1. α-Al2O3 [R-3c], Al-site vacancy, charge -1, spin 1, about C1 symmetry, nucleus: Al with 6 O at 1.83 to 1.99 Å, 1.93 Å from the atom with the most spin: r2SCAN on HSE06 geometries (remark: the isotropic part lacks core polarization) isotropic ²⁷Al HFCC -10.4 MHz, axial part b of the aluminum-27 hyperfine interaction (A∥ = A_iso + 2b) 0.55 MHz
2. w-AlN, C replacing N, charge 0, spin 1/2, about Cs symmetry, nucleus: Al with 4 N at 1.89 to 1.91 Å, 2.98 Å from the atom with the most spin: r2SCAN on HSE06 geometries (remark: the isotropic part lacks core polarization) isotropic ²⁷Al HFCC 4.29 MHz, axial part b of the aluminum-27 hyperfine interaction (A∥ = A_iso + 2b) 0.33 MHz